Task: estimate the PBEsol result for YCoAlGa in Cmc21.
Answer: volume 16.9 Å³ per atom